At the r2SCAN level, a C_S-Hᵢ pair in tungstenite (tungsten disulphide) [P6₃/mmc, hexagonal] (2H, expt. lattice, -1 charge state) (remark: such values missed their lab check, which had only other elements) shows a S 2p binding-energy shift from the defect-free crystal in the initial-state approximation (average of 4 atoms 4.5 Å from the defect center) of -0.52 eV.